Calculated properties

Calculations on Ca3SbCl3 (Pm-3m) with HSE yield a total magnetic moment per atom of 0.00 Bohr magnetons per atom.

Calculations on Y₃Pd₃Sb₄ (No. 220) with r²SCAN+rVV10 yield a total magnetic moment per atom of 0.00 Bohr magnetons per atom.

Calculations on Ba3Sc4O9 (R-3m) with r²SCAN yield a total magnetic moment per atom of 0.00 Bohr magnetons per atom.

With r²SCAN+rVV10, we obtain for Sr₄SiAs₄ (No. 218) a total magnetic moment per atom of 0.00 Bohr magnetons per atom.

Calculations on DyAlO3 (Pnma) with r²SCAN (remark: 4f moments left out) yield a total magnetic moment per atom of 0.00 Bohr magnetons per atom.

Calculations on CeNiTl (No. 189) with GGA-PBEsol yield a total magnetic moment per atom of 0.00 Bohr magnetons per atom.

Calculations on Y₃ScO₆ (No. 148) with r²SCAN yield a total magnetic moment per atom of 0.00 Bohr magnetons per atom.

Calculations on TlIn₂GaTe₄ (No. 23) with r²SCAN yield a total magnetic moment per atom of 0.00 Bohr magnetons per atom.

Calculations on LiMgAg₄ (No. 12) with r²SCAN yield a total magnetic moment per atom of 0.00 Bohr magnetons per atom.

With r²SCAN+rVV10, we obtain for Bi₈Se₇ (No. 164) a total magnetic moment per atom of 0.00 Bohr magnetons per atom.

Calculations on Na₅GdMo₄O₁₆ (No. 88) with r²SCAN+U (remark: the magnetic order is undecided) yield a total magnetic moment per atom of 0.27 Bohr magnetons per atom.

Calculations on Y₃Pd₂ (No. 148) with r²SCAN+rVV10 yield a total magnetic moment per atom of 0.00 Bohr magnetons per atom.

With r²SCAN, we obtain for Pd₁₃Te₂ (No. 12) a total magnetic moment per atom of 0.00 Bohr magnetons per atom.

With r²SCAN, we obtain for Ag₄GeTe₄ (No. 63) a total magnetic moment per atom of 0.00 Bohr magnetons per atom.

With r²SCAN, we obtain for YCrB₄ (No. 55) a total magnetic moment per atom of 0.00 Bohr magnetons per atom.

Calculations on CA6 (CaAl₁₂O₁₉) (No. 186) with r²SCAN yield a total magnetic moment per atom of 0.00 Bohr magnetons per atom.

With r²SCAN, we obtain for Zn₂Si₂AsP₃ (No. 5) a total magnetic moment per atom of 0.00 Bohr magnetons per atom.

With r²SCAN, we obtain for Ba₃ZrF₁₀ (No. 63) a total magnetic moment per atom of 0.00 Bohr magnetons per atom.

With r²SCAN, we obtain for BiScO4 (Cmmm) a total magnetic moment per atom of 0.00 Bohr magnetons per atom.

With r²SCAN+U, we obtain for Li₄FeSi₂O₇ (No. 9) (remark: the magnetic order is undecided) a total magnetic moment per atom of 0.29 Bohr magnetons per atom.

With r²SCAN+rVV10, we obtain for PrAsSe (No. 129) (remark: 4f moments left out) a total magnetic moment per atom of 0.00 Bohr magnetons per atom.

With LDA, we obtain for NiInSb (No. 216) a total magnetic moment per atom of 0.00 Bohr magnetons per atom.

Calculations on Hf5TaFe6 (Cmmm) with r²SCAN yield a total magnetic moment per atom of 0.00 Bohr magnetons per atom.

With r²SCAN+rVV10, we obtain for Cs2InBr5 (I4mm) a total magnetic moment per atom of 0.00 Bohr magnetons per atom.